DFT results

1. Ta4Ni2C (Fd-3m): r2SCAN net magnetic moment μ 0.0 μB per atom
2. MgCuGa (Amm2): r2SCAN net magnetic moment μ 0.0 μB per atom
3. stannite-type CdCu2SiTe4: r2SCAN+rVV10 net magnetic moment μ 0.0 μB per atom
4. ZrAgKS3 (P2_1/m, monoclinic): r2SCAN+rVV10 net magnetic moment μ 0.0 μB per atom